Simulation summary

r2SCAN run on Ga2Al4AsSb5 [C2], neutral V_Sb center (site 1 of 5), 36-atom simulation cell finished: mean outward NN displacement Δr around the defect = -0.228 Å, maximum host-atom displacement = 0.676 Å
r2SCAN run on Ag3In4Sn [P3m1], neutral In-on-Sn antisite, 32-atom cell finished: mean outward NN displacement Δr around the defect = -0.011 Å, maximum host-atom displacement = 0.258 Å
r2SCAN run on Ga6Al2NP7 [Pm], neutral V_Ga center (site 4 of 6), 32-atom simulation cell (remark: doubtful: the result may have an error that comes from the set-up or the analysis) finished: mean outward NN displacement Δr around the defect = 0.376 Å
r2SCAN run on Ti4Nb4Rh [I4/mmm], neutral Nb_Ti center, 27-atom simulation cell finished: mean outward NN displacement Δr around the defect = 0.005 Å, maximum host-atom displacement = 0.022 Å
PBEsol run on Y4MnGe8 [Pmm2], neutral V_Y center (site 3 of 4), 26-atom simulation cell finished: mean outward NN displacement Δr around the defect = -0.132 Å, maximum host-atom displacement = 0.286 Å
r2SCAN+D3(BJ) run on TaSn2PtSe8 [Pm], neutral Se vacancy (site 2 of 8), 36-atom cell finished: mean outward NN displacement Δr around the defect = 0.186 Å, maximum host-atom displacement = 0.543 Å
r2SCAN run on Nb2Ti3C5 [R-3m], neutral V_C center (site 2 of 3), 40-atom simulation cell finished: mean outward NN displacement Δr around the defect = 0.062 Å, maximum host-atom displacement = 0.077 Å
r2SCAN run on Pb3CdSe3Te [R3m], neutral Pb_Te center, 32-atom simulation cell finished: mean outward NN displacement Δr around the defect = 0.012 Å, maximum host-atom displacement = 0.070 Å